First-principles data

With PBEsol, we obtain for Al5Cu3Mn3Zn [P4mm] (uniaxial strain ε = -0.8% along [100]) a unit-cell edge length c of 19.95 Å, a ρ of 6.063 g/cm3, an average nearest-neighbor distance ⟨dNN⟩ of 2.555 Å, a shortest Mn–neighbor distance in the first coordination shell of 2.543 Å, a longest Mn–X distance (X = first-shell neighbor) of 2.772 Å and an average lateral strain of 0.319 %.